First-principles data

DFT (r2SCAN) predicts that a neutral indium-site vacancy in CuAu-ordered In0.5Ga0.5P (In-rich limit) (remark: ends as P on In's site beside a vacancy of P) has a formation energy of 3.96 eV. r2SCAN+rVV10 gives a neutral strontium-site vacancy in SrSn2O3 (Pcca, orthorhombic) (Sr-rich limit) (remark: ends as Sn on Sr's site beside a vacancy of Sn) a formation energy of 4.75 eV. DFT (r2SCAN) gives a neutral strontium-site vacancy in SrMgPd (Pnma, orthorhombic) (Sr-rich limit) (remark: ends as Mg on Sr's site beside a vacancy of Mg) a formation energy of 1.83 eV.